According to LAK on r2SCAN geometries, an In atom (bonded to 5 O; 3.41 Å from the defect) at interstitial H (charge -1; as H on metal; nearest metals Zn at 1.7 Å, In at 1.9 Å, In at 3.4 Å, Zn at 3.5 Å and Ga at 3.5 Å) in amorphous InGaZnO₄ with a low mass density of 4.75 g cm⁻³ (remark: such values missed their lab check, which had only other elements; a learned potential made the glass; usually not the lowest form at this charge; includes a lasting rearrangement of the glass) has a C_Q(¹¹⁵In) of 394 MHz.

At the PBE0-D3(BJ)/SMD//B3LYP-D4 level, Si-N bond scission by aqueous HF in Si(NH₂)₂F-NHSiH₃ (a model cluster for Si3N4) (3 further explicit waters, etchant at 1 mol/L, associative path) (remark: this method missed its lab check; in ωB97M-V/SMD it lies below a neighboring minimum, so is no barrier from that side) shows a free energy of the H-transfer transition state TS4 relative to the isolated reactants at 25 °C of -42.4 kJ/mol.

According to r2SCAN+rVV10, a full inhibitor layer of isopropanol (bound by iPrOH → C3H7O* + H*, opening a bond of the surface) on amorphous Si3N4 with 4.3 NH2 and 4.3 NH per nm² (1.16 nm² cell, 1.7 molecules per nm²) (remark: one more molecule would fit; one patch of a glass that a learned potential made; sensitive to the site; the slab has a lower form; this layer may not form) has a mean interatomic distance of the O-Si bonds to the surface of 1.65 angstrom, a Bader charge of the largest adsorbed moiety of a molecule, averaged over the molecules of -0.85 e and a change in the surface-normal dipole moment per cell compared with the uninhibited surface, positive if its positive end is on the vacuum side of 0.08 e Å.

According to ωB97M-V//ωB97X-D3(BJ), gaseous GaMe(nPr) (name: methyl(propyl)gallium) (remark: not checked against measurements) has a vertical ionization potential of 6.79 eV, an ionization energy (adiabatic) of 5.71 eV, a vertical EA of 0.54 eV, an adiabatic electron affinity EA_ad of 1.04 eV and a vertical electron detachment energy of the anion of 1.32 eV.

At the transition-state theory on r2SCAN+rVV10 level, the reaction C5H7O2* + H2 → Hacac + H* at a full inhibitor layer of acetylacetone (enol) (bound by Hacac → C5H7O2* + ½ H2; 3.4 per nm²) on clean TiN (100) facet (1.78 nm² cell, gas at 10 Pa) (remark: this method missed its lab check on layers' densities and losses) shows a log10 k in s⁻¹ for the product desorption step at 250 °C of 8.3 and a base-10 logarithm of the reactive sticking coefficient, 250 °C of -17.8.

According to r2SCAN+rVV10//rev-vdW-DF2, the dissociation of adsorbed cyclo[CH(SiH₃)CHCHCHCH] into adsorbed Cp and SiH₃ on Si-terminated RhSi(011) (MnP structure, axes b < a < c) (remark: not checked against measurements; a pose with a barely broken bond is lower) has a ΔE_rxn (species adsorbed separately) of -0.28 eV.

At the ωB97M-V/SMD//B3LYP-D4 with no outer waters level, the formation of [Hf(O₂)(OH)₄(H₂O)]²⁻ from [Hf(OH)₆]²⁻ and H₂O₂ in aqueous solution with release of H₂O (ligand, in any protonation state: peroxide) (remark: not checked against measurements, and ωB97M-V/SMD's mean absolute error on binding constants is 8.1 log units) shows a common logarithm of the reaction equilibrium constant at 25 °C of 2.8 and a ΔrG° at 25 °C of -16.2 kJ/mol.

According to rev-vdW-DF2, AlH₂(CH₃O) on Al-terminated Al₃Ta(110) has an intra-adsorbate C–O bond length of 1.44 angstrom and a max. Al-H bond length (adsorbate) of 1.81 angstrom.

According to DFT (r2SCAN), wurtzite AlN alloyed with B at 25% of the cation sites (stress-free, one quasi-random Al36B12N48 cell) (remark: the same calculation in r2SCAN+rVV10 missed its lab check) has an εxx^∞ (x ⊥ c) of 4.37 and an ion-clamped dielectric constant parallel to c of 4.56.

According to LAK, C36 NbZn₂ (P6₃/mmc, no. 194) (r2SCAN structure) has a ballistic conductance per unit area across the (0001) plane of 0.268 ×10¹⁵ S/m², a ballistic conductance per unit area across the (10-10) plane of 0.245 ×10¹⁵ S/m², a ballistic conductance per unit area across the (11-20) plane of 0.249 ×10¹⁵ S/m² and a ballistic conductance per unit area across the (10-11) plane of 0.246 ×10¹⁵ S/m².

According to DFT-PBEsol, Mg_Ni in cubic NiSi₂ (nickel disilicide) (Fm-3m, no. 225) (remark: not checked against measurements) has a diagonal component of the isotropic elastic dipole tensor, P11 = P22 = P33 (positive for lattice expansion) of 17.0 eV.

At the transition-state theory on r2SCAN+rVV10 level, the etch step (*Ge)2(*GeH)GeH + NH3(g) → (*Ge)2GeH(NH2) + *GeH2 (NH3 breaking the Ge-Ge dimer bond) on germanium (100) surface in the 2×1 reconstruction with one hydrogen atom at each end of every dimer (1.28 nm² cell) (remark: this method missed its lab check on barriers) shows a log10 of the rate of passage through the TS in s⁻¹ per free site from the gas-phase reactant at 1 Torr and 25 °C of -11.6, a log10 of the rate of passage through the TS in s⁻¹ per free site from the gas-phase reactant at 1 Torr and 250 °C of -5.2, a log10 of the rate of passage through the TS in s⁻¹ per free site from the gas-phase reactant at 1 Torr and 600 °C of -1.6, a log10 of the rate constant in s⁻¹ for passage from the adsorbed state through the TS at 25 °C of -5.9 and a log10 of the rate constant in s⁻¹ for passage from the adsorbed state through the TS at 250 °C of 1.7.

At the ωB97M-V//ωB97X-D3(BJ) level, gaseous CoCl (name: cobalt monochloride) (remark: not checked against measurements) shows an ionization energy (adiabatic) of 8.75 eV, a vertical EA of 1.27 eV, an adiabatic electron affinity EA_ad of 1.36 eV and a vertical electron detachment energy of the anion of 1.58 eV.

According to ωB97X-D3(BJ), gaseous Ge(GeH3)Cl3⁻ (doublet, anion of: trichloro(germyl)germane) has a charge of the central germanium atom in the Hirshfeld scheme of 0.14 e, a Hirshfeld charge on the germyl ligand of -0.15 e, a least positive Hirshfeld charge at a single Cl center of -0.36 e, a most positive stockholder (Hirshfeld) charge of any Cl atom of -0.26 e, a Hirshfeld spin population on the central Ge atom of 0.46 and a Hirshfeld spin population on the germyl ligand of 0.10.

At the hybrid DFT (HSE06) level, self-trapped holes (a peroxide at charge +2) in amorphous Ga-Zn oxide (Ga:Zn = 1:1) (on atoms within a few Å of an O site at the top of the valence band, originally bonded to Ga at 1.81 Å, Zn at 1.88 Å, Zn at 1.96 Å) (remark: a learned potential made the glass; not checked against measurements, and a related check on crystals missed; one site in one model; includes a lasting rearrangement of the glass) shows a trap depth Ec − Et (2+/0) of 2.30 eV and a trap level Et − Ev (2+/0) of 0.86 eV.

At the rev-vdW-DF2 level, the band of the umbrella of CH3 bonded to C (mixed with the wag of CH2 bonded to C and N; 3 modes per cell) at the reacting site after the step O-H* + Hf(NEtMe)4 → O-Hf(NEtMe)3* + HNEtMe on (101)-oriented alpha-cristobalite SiO₂ with 4.9 Q3 Si-OH surface sites per nm² (1.6 nm² cell) (remark: such values missed their lab check in r2SCAN+rVV10; the product may have lower forms) shows an intensity-weighted mean harmonic frequency of 1353 1/cm.